Computed values

| Crystal | Symmetry | Case | Theory | Remark | Rigid ΔW_sep per C atom (doped minus pure crystal) [eV] | Maximum traction under rigid separation [GPa] | Relative change in cohesive strength (peak traction) vs. the pure crystal [%] |
|---|---|---|---|---|---|---|---|
| hexagonal TaN | #187 | cleavage along a (10-10) plane doped with C at N sites, WC-type structure, 2.95 C per nm² or 1 per 4 primitive cells of the plane, neutral cell, cut between atomic planes 1.70 Å apart, with N outermost on one side and Ta on the other | r²SCAN | not checked against measurements; r2SCAN probably overstates the clean faces' magnetism; the guest affects this cut only indirectly | -0.69 | 56.8 | -9.7 |